First-principles data

| compound | space group | system | theory | remark | result |
|---|---|---|---|---|---|
| orthorhombic disilicon dinitride oxide | Cmc2_1, No. 36 | N on the O site complexed with C at the N position, charge state +1, total spin 1/2, approximate point group C1 | DD-PBE0 on HSE06 geometries | - | integrated spin density summed over all C sites 0.28 electrons; integrated spin density summed over all N sites 0.58 electrons; integrated spin density summed over all O sites 0.01 electrons; integrated spin density summed over all Si sites 0.14 electrons |
| 4H-SiC | P63mc | Ti on Si's site next to interstitial F, 4H polytype, charge 0, spin 1/2, on the quasi-cubic site of Si, about Cs symmetry | HSE06 | this charge is never the stable one | integrated spin density summed over all C sites 0.16 electrons; integrated spin density summed over all F sites 0.02 electrons; integrated spin density summed over all Si sites 0.16 electrons; integrated spin density summed over all Ti sites 0.66 electrons |